rhombohedral Ca2PtRh3 (space group R-3m), Ba_Ca, 1 in 8 / HSE12s / density of electronic states g(E) within roughly 0.4 eV on either side of the Fermi level: 0.498 states/eV per atom
monoclinic MoNbSe8W2 (space group Cm) / GFN1-xTB (tight binding) / density of electronic states g(E) within roughly 0.4 eV on either side of the Fermi level: 0.359 states/eV per atom
CsKMoOF5 (space group Imm2) / DFT-LDA / magnetization M: 0.11 Bohr magnetons per atom
Nb4VGa3 (space group I4/mcm), (101) surface, 8.9 Å film / r²SCAN+SOC (remark: doubtful: it includes the strain energy of another functional's geometry) / surface formation energy: 2.33 J m-2
hexagonal Ga3Ge2Y3Zn (10-10) surface (space group P-62m), 6.1 Å film / GGA-PBEsol / surface formation energy: 1.15 J m-2
PtNi2, (001) film, about 11 Å thick, with Cu for the outermost Ni / HSE (remark: doubtful: the cells may be in different spin or electronic states, so their differences needn't come from the stated change) / magnetization M: 0.64 Bohr magnetons per atom
monoclinic CaMg5Se6 (space group C2/m), neutral Vac_Mg (site 1 of 3), 36-atom cell, from the pure elements / HSE (remark: doubtful: it includes the strain energy of another functional's geometry) / defect formation energy: 5.44 eV
YAgSnPbS4 (space group P2/m) / r²SCAN / heat of formation: -1.00 eV per atom